Simulation summary

Formula; Space group; Method; Result
TlIn7Ga16N24; Pm; HSE06; enthalpy of formation -0.3 eV per atom
CuHgTeBr; Pmma; r²SCAN; enthalpy of formation -0.3 eV per atom
CrNb2SiO10; No. 81; r2SCAN+rVV10; magnetic moment per atom 0.0 μ_B/atom
V2Ru3Ir3; No. 187; r2SCAN, from the Fermi surface; ⟨ħω_p⟩ 3.96 eV